Relaxed structures from a DFT study of Al on Ge's site next to In on Ge's site in Ge (Fd-3m)

They can include metastable forms and reference structures, such as a clean host or a free molecule. Learned potentials proposed many of the starting structures, and made any amorphous part.

A periodic cell (AlGe214In, charge -1, net moment 1 μB), relaxed in HSE06:
216
Lattice="-16.9712 0.0001 0 -0.0001 16.9732 0 0 0 -16.9735" pbc="T T T"
Ge -10.611 0.706 -16.268
Ge -4.94 0.708 -16.266
Ge -13.432 3.54 -16.298
Ge -7.78 3.537 -16.266
Ge -2.141 3.55 -16.257
Ge -16.266 6.361 -16.268
Ge -10.601 6.371 -16.267
Ge -4.96 6.376 -16.265
Ge -13.435 9.193 -16.266
Ge -7.783 9.189 -16.264
Ge -2.121 9.196 -16.265
Ge -16.264 12.033 -16.266
Ge -10.596 12.013 -16.265
Ge -4.965 12.007 -16.264
Ge -13.421 14.832 -16.257
Ge -7.777 14.853 -16.265
Al -16.155 0.817 -16.157
Ge -2.172 14.801 -16.161
Ge -12.042 2.113 -14.861
Ge -6.361 2.12 -14.854
Ge -14.859 4.929 -14.861
Ge -9.199 4.946 -14.852
Ge -3.548 4.965 -14.853
Ge -12.026 7.773 -14.852
Ge -0.707 7.778 -14.852
Ge -14.852 10.612 -14.854
Ge -12.007 13.425 -14.853
Ge -9.194 16.266 -14.852
Ge -0.749 2.129 -14.844
Ge -6.371 7.782 -14.848
Ge -9.19 10.601 -14.848
Ge -3.538 10.605 -14.846
Ge -6.367 13.435 -14.846
Ge -0.718 13.405 -14.809
Ge -14.842 16.224 -14.844
Ge -3.568 16.255 -14.809
Ge -13.432 0.676 -13.434
Ge -7.78 0.708 -13.437
Ge -2.141 0.717 -13.423
Ge -16.296 3.54 -13.434
Ge -10.621 3.527 -13.446
Ge -4.951 3.538 -13.436
Ge -13.444 6.351 -13.446
Ge -7.784 6.361 -13.438
Ge -2.125 6.368 -13.434
Ge -16.263 9.193 -13.437
Ge -10.611 9.189 -13.438
Ge -4.953 9.192 -13.434
Ge -13.434 12.022 -13.436
Ge -7.78 12.02 -13.434
Ge -2.12 11.994 -13.408
Ge -16.254 14.832 -13.423
Ge -10.604 14.848 -13.434
Ge -4.979 14.853 -13.408
Ge -14.859 2.113 -12.044
Ge -9.199 2.122 -12.028
Ge -3.548 2.121 -12.008
Ge -12.026 4.945 -12.028
Ge -6.367 4.95 -12.024
Ge -0.708 4.963 -12.011
Ge -14.849 7.773 -12.028
Ge -9.195 7.777 -12.023
Ge -3.538 7.781 -12.019
Ge -12.022 10.605 -12.024
Ge -6.363 10.609 -12.019
Ge -0.706 10.589 -12.003
Ge -14.85 13.425 -12.008
Ge -9.191 13.435 -12.019
Ge -3.538 13.435 -12.019
Ge -12.009 16.265 -12.011
Ge -6.383 16.267 -12.003
Ge -0.708 16.265 -12.031
Ge -16.266 0.706 -10.613
Ge -10.601 0.707 -10.603
Ge -4.96 0.709 -10.598
Ge -13.444 3.527 -10.622
Ge -7.783 3.536 -10.612
Ge -2.125 3.54 -10.606
Ge -16.265 6.371 -10.603
Ge -10.611 6.361 -10.612
Ge -4.953 6.365 -10.609
Ge -13.435 9.189 -10.612
Ge -7.779 9.193 -10.608
Ge -2.124 9.188 -10.597
Ge -16.262 12.013 -10.597
Ge -10.607 12.02 -10.609
Ge -4.949 12.023 -10.603
Ge -13.432 14.848 -10.606
Ge -7.784 14.849 -10.596
Ge -2.12 14.854 -10.61
Ge -12.026 2.122 -9.2
Ge -6.371 2.126 -9.192
Ge -0.707 2.122 -9.196
Ge -14.849 4.946 -9.2
Ge -9.195 4.951 -9.196
Ge -3.538 4.955 -9.193
Ge -12.021 7.777 -9.196
Ge -6.364 7.781 -9.193
Ge -0.707 7.781 -9.192
Ge -14.846 10.601 -9.192
Ge -9.191 10.609 -9.193
Ge -3.535 10.612 -9.187
Ge -12.017 13.435 -9.193
Ge -6.36 13.438 -9.187
Ge -0.706 13.438 -9.192
Ge -14.849 16.266 -9.196
Ge -9.191 16.266 -9.192
Ge -3.535 16.267 -9.193
Ge -13.435 0.708 -7.781
Ge -7.783 0.71 -7.784
Ge -2.121 0.709 -7.778
Ge -16.263 3.537 -7.781
Ge -10.611 3.536 -7.785
Ge -4.953 3.54 -7.782
Ge -13.435 6.361 -7.785
Ge -7.779 6.366 -7.781
Ge -2.124 6.378 -7.786
Ge -16.261 9.189 -7.784
Ge -10.606 9.193 -7.781
Ge -4.949 9.197 -7.776
Ge -13.432 12.019 -7.782
Ge -7.775 12.023 -7.776
Ge -2.12 12.028 -7.773
Ge -10.595 14.849 -7.786
Ge -16.262 14.853 -7.778
Ge -4.945 14.853 -7.773
Ge -14.852 2.12 -6.362
Ge -9.19 2.126 -6.372
Ge -3.538 2.128 -6.368
Ge -12.022 4.95 -6.368
Ge -6.363 4.955 -6.365
Ge -0.706 4.971 -6.385
Ge -14.846 7.782 -6.372
Ge -9.191 7.781 -6.365
Ge -3.535 7.786 -6.361
Ge -12.017 10.609 -6.365
Ge -6.359 10.614 -6.36
Ge -0.704 10.599 -6.375
Ge -14.844 13.435 -6.368
Ge -9.186 13.438 -6.361
Ge -3.525 13.448 -6.35
Ge -12.001 16.267 -6.384
Ge -6.374 16.269 -6.375
Ge -0.703 16.27 -6.362
Ge -10.596 0.709 -4.961
Ge -4.965 0.71 -4.966
Ge -13.434 3.538 -4.952
Ge -7.78 3.54 -4.954
Ge -2.12 3.566 -4.98
Ge -16.263 6.376 -4.961
Ge -10.607 6.365 -4.954
Ge -4.949 6.371 -4.95
Ge -13.432 9.192 -4.954
Ge -7.775 9.197 -4.95
Ge -16.261 12.007 -4.966
Ge -10.601 12.023 -4.95
Ge -13.406 14.853 -4.98
Ge -16.264 0.708 -4.94
Ge -2.12 9.201 -4.946
Ge -4.943 12.03 -4.944
Ge -7.772 14.854 -4.946
Ge -2.109 14.865 -4.929
Ge -0.718 2.165 -3.569
Ge -14.807 16.255 -3.569
Ge -12.007 2.121 -3.549
Ge -6.367 2.128 -3.539
Ge -14.851 4.965 -3.549
Ge -9.191 4.955 -3.538
Ge -3.538 4.955 -3.538
Ge -12.017 7.781 -3.538
Ge -6.36 7.786 -3.536
Ge -0.706 7.781 -3.536
Ge -14.844 10.605 -3.539
Ge -9.186 10.612 -3.536
Ge -3.525 10.624 -3.525
Ge -12.017 13.435 -3.538
Ge -6.349 13.448 -3.526
Ge -0.675 13.43 -3.544
Ge -9.191 16.267 -3.536
Ge -3.543 16.299 -3.544
Ge -2.172 0.814 -2.173
Ge -16.158 14.801 -2.173
Ge -13.421 0.717 -2.142
Ge -7.777 0.709 -2.121
Ge -10.604 3.54 -2.125
Ge -16.254 3.55 -2.142
Ge -4.979 3.566 -2.121
Ge -13.432 6.368 -2.125
Ge -7.785 6.378 -2.125
Ge -2.12 6.364 -2.12
Ge -16.262 9.196 -2.121
Ge -10.595 9.188 -2.125
Ge -4.945 9.201 -2.12
Ge -13.406 11.994 -2.121
Ge -7.771 12.028 -2.12
Ge -2.109 12.045 -2.109
Ge -10.608 14.854 -2.12
Ge -4.928 14.865 -2.109
Ge -14.842 2.129 -0.749
Ge -9.194 2.122 -0.707
Ge -3.568 2.165 -0.718
Ge -0.708 4.943 -0.708
Ge -12.009 4.963 -0.709
Ge -6.383 4.971 -0.707
Ge -14.85 7.778 -0.707
Ge -9.191 7.781 -0.707
Ge -3.535 7.781 -0.707
Ge -12.001 10.589 -0.707
Ge -6.373 10.599 -0.704
Ge -0.703 10.612 -0.704
Ge -14.807 13.405 -0.718
Ge -9.191 13.438 -0.707
Ge -3.543 13.43 -0.675
In -0.737 16.237 -0.738
Ge -12.029 16.265 -0.708
Ge -6.361 16.27 -0.704

A periodic cell (AlGe214In, charge -2), relaxed in HSE06:
216
Lattice="-16.9712 0.0001 0 -0.0001 16.9732 0 0 0 -16.9735" pbc="T T T"
Ge -16.245 0.704 -16.269
Ge -4.959 0.707 -16.267
Ge -13.438 3.528 -16.251
Ge -2.121 3.535 -16.266
Ge -7.754 3.561 -16.296
Ge -16.271 6.371 -16.265
Ge -10.607 6.355 -16.267
Ge -4.935 6.38 -16.266
Ge -13.434 9.196 -16.267
Ge -7.78 9.194 -16.266
Ge -2.129 9.187 -16.265
Ge -16.292 11.995 -16.273
Ge -10.61 12.042 -16.269
Ge -4.944 12.016 -16.265
Ge -7.787 14.849 -16.251
Ge -2.119 14.853 -16.267
Al -10.525 0.79 -16.184
Ge -13.489 14.798 -16.232
Ge -6.38 2.121 -14.853
Ge -0.699 2.115 -14.858
Ge -9.193 4.935 -14.853
Ge -3.536 4.949 -14.851
Ge -14.853 4.954 -14.862
Ge -12.02 7.777 -14.854
Ge -6.366 7.779 -14.851
Ge -0.711 7.782 -14.851
Ge -14.852 10.609 -14.85
Ge -9.199 10.617 -14.858
Ge -3.533 10.605 -14.851
Ge -6.361 13.434 -14.862
Ge -0.706 13.435 -14.85
Ge -3.539 16.267 -14.854
Ge -12.01 2.145 -14.829
Ge -12.044 13.429 -14.833
Ge -14.858 16.243 -14.833
Ge -9.17 16.276 -14.829
Ge -13.438 0.723 -13.446
Ge -7.754 0.678 -13.413
Ge -2.121 0.708 -13.439
Ge -16.26 3.534 -13.439
Ge -4.956 3.53 -13.443
Ge -10.636 3.561 -13.413
Ge -13.437 6.363 -13.437
Ge -7.784 6.359 -13.443
Ge -2.121 6.363 -13.437
Ge -16.264 9.194 -13.438
Ge -10.606 9.194 -13.439
Ge -4.952 9.194 -13.437
Ge -13.428 12.006 -13.421
Ge -7.78 12.027 -13.439
Ge -2.122 12.023 -13.438
Ge -10.592 14.849 -13.446
Ge -16.281 14.86 -13.421
Ge -4.952 14.85 -13.437
Ge -14.853 2.112 -12.02
Ge -9.193 2.121 -12.039
Ge -3.536 2.123 -12.025
Ge -6.367 4.948 -12.026
Ge -0.705 4.948 -12.026
Ge -12.016 4.977 -11.997
Ge -14.85 7.779 -12.024
Ge -9.191 7.779 -12.025
Ge -3.537 7.778 -12.024
Ge -12.023 10.594 -12.009
Ge -6.367 10.61 -12.026
Ge -0.706 10.609 -12.024
Ge -14.85 13.437 -12.025
Ge -9.202 13.434 -12.02
Ge -3.536 13.437 -12.024
Ge -12.02 16.267 -12.04
Ge -6.338 16.272 -11.997
Ge -0.721 16.265 -12.009
Ge -16.271 0.709 -10.603
Ge -10.607 0.707 -10.618
Ge -4.935 0.708 -10.593
Ge -13.437 3.537 -10.611
Ge -7.784 3.53 -10.615
Ge -2.121 3.537 -10.611
Ge -16.264 6.364 -10.61
Ge -10.606 6.381 -10.593
Ge -4.953 6.363 -10.611
Ge -13.437 9.187 -10.602
Ge -7.778 9.194 -10.611
Ge -2.122 9.194 -10.61
Ge -16.263 12.024 -10.61
Ge -10.605 12.016 -10.603
Ge -4.952 12.023 -10.61
Ge -2.128 14.85 -10.602
Ge -13.431 14.856 -10.616
Ge -7.777 14.85 -10.611
Ge -12.02 2.12 -9.197
Ge -6.366 2.123 -9.195
Ge -0.711 2.123 -9.192
Ge -14.85 4.95 -9.195
Ge -9.191 4.949 -9.195
Ge -3.537 4.95 -9.195
Ge -12.022 7.784 -9.19
Ge -6.365 7.778 -9.196
Ge -0.707 7.779 -9.195
Ge -14.851 10.61 -9.194
Ge -9.191 10.605 -9.192
Ge -3.536 10.609 -9.195
Ge -12.022 13.438 -9.195
Ge -6.365 13.437 -9.195
Ge -0.706 13.436 -9.194
Ge -14.849 16.266 -9.195
Ge -9.194 16.267 -9.197
Ge -3.532 16.266 -9.19
Ge -13.434 0.707 -7.778
Ge -7.78 0.708 -7.779
Ge -2.129 0.709 -7.787
Ge -16.264 3.536 -7.78
Ge -10.606 3.535 -7.779
Ge -4.952 3.537 -7.78
Ge -13.437 6.372 -7.787
Ge -7.778 6.363 -7.78
Ge -2.121 6.364 -7.78
Ge -16.264 9.195 -7.779
Ge -10.605 9.187 -7.787
Ge -4.951 9.194 -7.78
Ge -13.437 12.024 -7.779
Ge -7.778 12.023 -7.78
Ge -2.12 12.023 -7.779
Ge -4.943 14.85 -7.787
Ge -16.263 14.851 -7.779
Ge -10.607 14.853 -7.778
Ge -14.852 2.124 -6.364
Ge -9.199 2.115 -6.357
Ge -3.533 2.123 -6.369
Ge -6.367 4.948 -6.363
Ge -12.023 4.965 -6.38
Ge -0.706 4.95 -6.365
Ge -14.851 7.78 -6.364
Ge -9.191 7.782 -6.369
Ge -3.536 7.779 -6.365
Ge -12.021 10.59 -6.384
Ge -6.365 10.609 -6.365
Ge -0.705 10.611 -6.363
Ge -14.843 13.444 -6.359
Ge -9.191 13.435 -6.364
Ge -3.535 13.436 -6.364
Ge -12.02 16.267 -6.358
Ge -6.35 16.265 -6.38
Ge -0.726 16.267 -6.384
Ge -16.292 0.701 -4.978
Ge -4.944 0.709 -4.957
Ge -2.122 3.536 -4.951
Ge -13.427 3.553 -4.968
Ge -10.605 6.371 -4.957
Ge -4.952 6.363 -4.951
Ge -7.778 9.194 -4.951
Ge -2.12 9.195 -4.951
Ge -10.614 11.995 -4.978
Ge -7.762 14.86 -4.968
Ge -10.61 0.704 -4.932
Ge -7.78 3.534 -4.947
Ge -16.263 6.364 -4.95
Ge -13.436 9.195 -4.95
Ge -16.261 12.026 -4.948
Ge -4.951 12.024 -4.95
Ge -13.432 14.855 -4.936
Ge -2.121 14.851 -4.95
Ge -11.994 13.411 -3.563
Ge -14.876 16.294 -3.563
Ge -12.044 2.141 -3.545
Ge -6.361 2.112 -3.54
Ge -0.706 2.123 -3.538
Ge -14.85 4.948 -3.537
Ge -3.536 4.95 -3.537
Ge -9.202 4.954 -3.54
Ge -12.022 7.779 -3.535
Ge -6.365 7.779 -3.537
Ge -0.706 7.78 -3.537
Ge -14.843 10.615 -3.53
Ge -9.191 10.609 -3.538
Ge -3.535 10.61 -3.537
Ge -6.367 13.437 -3.537
Ge -0.7 13.444 -3.53
Ge -9.174 16.243 -3.545
Ge -3.537 16.266 -3.535
Ge -13.49 0.743 -2.177
Ge -10.572 14.798 -2.176
Ge -7.787 0.723 -2.125
Ge -2.119 0.707 -2.121
Ge -10.592 3.527 -2.125
Ge -4.952 3.537 -2.123
Ge -16.281 3.553 -2.114
Ge -13.431 6.358 -2.118
Ge -7.777 6.363 -2.123
Ge -2.128 6.372 -2.124
Ge -16.263 9.195 -2.123
Ge -10.607 9.196 -2.121
Ge -4.943 9.187 -2.124
Ge -13.433 12.038 -2.119
Ge -7.762 12.006 -2.114
Ge -2.121 12.024 -2.123
Ge -16.249 14.855 -2.119
Ge -4.957 14.856 -2.118
Ge -14.859 2.141 -0.73
Ge -9.17 2.145 -0.696
Ge -3.539 2.12 -0.707
Ge -12.02 4.934 -0.706
Ge -6.338 4.977 -0.702
Ge -0.721 4.965 -0.709
Ge -14.849 7.779 -0.708
Ge -9.194 7.776 -0.707
Ge -3.532 7.784 -0.708
Ge -12.02 10.616 -0.707
Ge -6.35 10.594 -0.709
Ge -0.726 10.59 -0.707
Ge -14.876 13.411 -0.68
Ge -9.174 13.429 -0.73
Ge -3.537 13.438 -0.708
In -11.988 16.3 -0.675
Ge -6.381 16.267 -0.706
Ge -0.7 16.267 -0.707
